DFT results

Compound	System	Method	d_TS(Ti-I), breaking bond [angstrom]	ν‡ (magnitude of the imaginary frequency, fixed slab) [cm^-1]	net Bader charge of the adsorbate at the transition state [e]	ZPE correction to the forward barrier [eV]
dissociation of adsorbed TiI4 into adsorbed TiI3 and I on the Si-terminated (111) surface of C54-phase TiSi2 with 8.8 preadsorbed Si atoms per nm²	surface cell area 1.36 nm²	rev-vdW-DF2	3.54	39	-0.17	-0.01